Simulation summary

## TaNbWSe2S4 (Cm)
LDA results
remark: doubtful: it includes the strain energy of another functional's geometry
energy of mixing from TaNbWS6 and TaNbWSe6 in the Cm structure: 8.885 meV/atom